r²SCAN predicts that zinc-blende boron phosphide (F-43m) has a ΔH<sub>f</sub> of -0.49 eV atom⁻¹. Experiment gives BP (F-43m) a formation enthalpy of -0.598 eV/atom (cubic, 298 K).
PET-OMat-S (machine-learned potential) predicts that HfNbTiN<sub>3</sub> (I4mm) has a ΔH<sub>f</sub> of -1.52 eV atom⁻¹.
PET-OMat-S (machine-learned potential) predicts that RhPtTi<sub>2</sub> (P4/mmm) has a ΔH<sub>f</sub> of -0.78 eV atom⁻¹.
PBEsol gives HfRuPtSi2 (I-4m2) a ΔH<sub>f</sub> of -0.83 eV atom⁻¹.
PET-OMat-S (machine-learned potential) predicts that Li2CuSb (F-43m) has a ΔH<sub>f</sub> of -0.42 eV atom⁻¹.
r²SCAN+D3(BJ) gives MgZn<sub>2</sub>S<sub>3</sub> (P3m1) a ΔH<sub>f</sub> of -1.25 eV atom⁻¹.
PBEsol gives Hf<sub>4</sub>CN<sub>3</sub> (Pm-3m) a ΔH<sub>f</sub> of -1.78 eV atom⁻¹.
RPBE gives TaVN (P4/nmm) a ΔH<sub>f</sub> of -0.88 eV atom⁻¹.
PET-OMat-S (machine-learned potential) predicts that NiRu<sub>2</sub>Al (F-43m) has a ΔH<sub>f</sub> of -0.08 eV atom⁻¹.
r²SCAN predicts that YTiSn (P4/nmm) has a ΔH<sub>f</sub> of -0.62 eV atom⁻¹.
PET-OMat-S (machine-learned potential) gives Y<sub>2</sub>ScGaN<sub>4</sub> (R-3m) a ΔH<sub>f</sub> of -1.33 eV atom⁻¹.
r²SCAN gives MgCu<sub>2</sub>S<sub>2</sub> (I4/mmm) a ΔH<sub>f</sub> of -0.49 eV atom⁻¹.
PET-OMat-S (machine-learned potential) gives AgSn3 (I4/mmm) a ΔH<sub>f</sub> of 0.05 eV atom⁻¹.
PBE gives Ca<sub>2</sub>MoWO<sub>8</sub> (I-4) a ΔH<sub>f</sub> of -2.60 eV atom⁻¹.
LDA predicts that Heusler TiPd2Al (Fm-3m) has a ΔH<sub>f</sub> of -0.79 eV atom⁻¹.
r²SCAN+SOC predicts that LaPd<sub>2</sub>Ge<sub>2</sub> (I4/mmm) (remark: doubtful: it includes the strain energy of another functional's geometry) has a ΔH<sub>f</sub> of -0.89 eV atom⁻¹.